* single Mo atom on freestanding 1T-TiS2 monolayer with one S vacancy in the top S layer, at the highest point of the minimum-energy path through the sheet: r2SCAN+rVV10 height above the sheet's mid-plane -1.01 Å, Bader charge of Mo 0.74 e, Hirshfeld moment of Mo 0.91 μB, net spin moment 0 μB, shortest Mo-S distance 2.19 Å, shortest Mo-Ti distance 2.62 Å
* Fe single atom + V_Se(top) in free-standing GaSe monolayer, adatom site after deposition from below: r2SCAN+rVV10 (remark: this method missed its lab check) height above the sheet's mid-plane -2.33 Å
* Na adatom on a free-standing 1H-WSe2 monolayer with a nearest-neighbour Se divacancy in the top layer, at the highest point of the minimum-energy path through the sheet: r2SCAN+rVV10 height above the sheet's mid-plane -1.24 Å, Bader charge of Na 0.78 e, Hirshfeld moment of Na 0.03 μB, net spin moment 1 μB, shortest Na-Se distance 2.45 Å, shortest Na-W distance 2.77 Å
* one Li atom on free-standing monolayer 1H-MoSe2 with one Se vacancy in the upper face, at the transition state for passing through: r2SCAN+rVV10 (remark: the top is a crossing of two electronic states) height above the sheet's mid-plane -0.46 Å, Bader charge of Li 0.80 e, Hirshfeld moment of Li 0.03 μB, net spin moment 1 μB, shortest Li-Mo distance 2.26 Å, shortest Li-Se distance 2.29 Å
* one Ag atom on free-standing monolayer 1H-WS2 with O in place of one S of the upper face, where it lands from below: r2SCAN+rVV10 (remark: this method missed its lab check) height above the sheet's mid-plane -3.68 Å
* isolated rhodium atom on a free-standing hexagonal BN monolayer with a single nitrogen vacancy, at the highest point of the minimum-energy path through the sheet: r2SCAN+rVV10 height above the sheet's mid-plane -0.32 Å, Bader charge of Rh -1.39 e, Hirshfeld moment of Rh 0.00 μB, net spin moment 0 μB, shortest Rh-B distance 1.82 Å, deformation energy of the sheet 3.88 eV
* Sn/1H-NbS2 monolayer with one upper-face S monovacancy (one Sn atom, no substrate), at the highest point of the minimum-energy path through the sheet: rev-vdW-DF2 height above the sheet's mid-plane -0.39 Å, Bader charge of Sn 0.41 e, Hirshfeld moment of Sn 0.00 μB, net spin moment 0 μB, shortest Sn-S distance 2.36 Å, shortest Sn-Nb distance 2.62 Å
* single Cu atom on free-standing ML h-BN with an N-rich 5-7 tilt grain boundary (N-N bonds, misorientation 21.8°), at its adsorption site for approach from above: r2SCAN+rVV10 (remark: this method missed its lab check) height above the sheet's mid-plane 2.13 Å
* single Cs atom on freestanding 1T-PtSe2 monolayer with one Se vacancy in the top Se layer, adatom site after deposition from below: r2SCAN+rVV10 (remark: this method missed its lab check) height above the sheet's mid-plane -4.02 Å
* Ca single atom on defective free-standing 1H-WSe2 monolayer with one missing W atom, at the highest point of the minimum-energy path through the sheet: r2SCAN+rVV10 height above the sheet's mid-plane 2.15 Å, Bader charge of Ca 1.45 e, Hirshfeld moment of Ca 0.01 μB, net spin moment 2 μB, shortest Ca-Se distance 2.58 Å, deformation energy of the sheet 1.77 eV
* one Ir atom on a suspended 1H-MoS2 monolayer having a single upper-face S vacancy, with 6% biaxial tensile strain, adatom site after deposition from below: r2SCAN+rVV10 (remark: this method missed its lab check) height above the sheet's mid-plane -0.96 Å
* one Cu atom on free-standing monolayer InSe with one Se vacancy in the upper face, at the transition state for passing through: r2SCAN+rVV10 height above the sheet's mid-plane -1.21 Å, Bader charge of Cu 0.17 e, Hirshfeld moment of Cu 0.08 μB, net spin moment 1 μB, shortest Cu-In distance 2.54 Å, shortest Cu-Se distance 2.55 Å